DFT results

## Ni2GeO4 [Fd-3m], +3% uniaxial strain along [110], other dimensions held
r2SCAN results
maximum atom-resolved spin moment: 1.666 μ_B
total energy per atom referenced to zero strain: 8.285 meV per atom
uniaxial stress σ (positive in tension): 9.269 GPa
lab value: unstrained Ni2GeO4 (spinel, Fd-3m): ordered moment = 2.2 μB (for Ni, neutron diffraction)

## monoclinic Mn3SeO8 [#3]
HSE06 results
remark: not the ground state
maximum atom-resolved spin moment: 3.079 μ_B

## monoclinic MnSn2O2Cl2 [#12], magnetic moments in a 120° spiral
HSE06 results
maximum atom-resolved spin moment: 4.544 μ_B
relative total energy (ferromagnetic start = 0): -8.602 meV per Mn atom

## tetragonal InCrFCl2 [#123], parallel spins
r2SCAN results
maximum atom-resolved spin moment: 3.090 μ_B